First-principles data

DFT-r2SCAN run on CoGa4Al (I4/mcm), neutral Al-on-Ga antisite, 24-atom cell finished: mean outward relaxation of the nearest neighbours around the defect = -0.003 Å, maximum host-atom displacement = 0.033 Å
DFT-PBEsol run on AuGa, (10-10) film, about 10 Å thick finished: cell parameter a = 3.852 Å, unit-cell edge length b = 5.722 Å, mean nearest-neighbour distance = 2.594 Å, z_max − z_min of the atomic positions = 8.342 Å
DFT-PBEsol run on Au5Pd4 (I4/mmm), (110) face, 12.0 Å film finished: work function Φ = 5.38 eV
DFT-PBEsol run on Ti2LaKO6 (P4/mmm), point defect N_O (site 3 of 3), 16.7% N finished: net spin magnetisation per cell = 1 Bohr magnetons, maximum site-projected spin moment = 0.480 Bohr magnetons